Simulation summary

According to DFT-r2SCAN, an O atom (bonded to 3 Ga at 1.85 to 1.92 Å) in amorphous InGaZnO4 generated with a cooling rate of 270 K/ps (melt-quench model no. 2, without defects) (remark: such values missed their lab check; a learned potential made the glass) has a NQCC C_Q for ¹⁷O of 5.74 MHz and a η (EFG) of 0.49.